Computed values

Compound, Functional, Remark, Electron barrier [eV], Hole barrier [eV]
cubic InP(110) contacted by tetragonal NbP(101), r2SCAN+rVV10 with HSE06 band edges, this method failed a lab check: a barrier's change between two metals on one substrate, 0.25, 1.14
hexagonal BaAgSb(101̄0) contacted by tetragonal WB(001), r2SCAN+rVV10 with HSE06 band edges, this method failed a lab check: a barrier's change between two metals on one substrate, 0.60, -0.25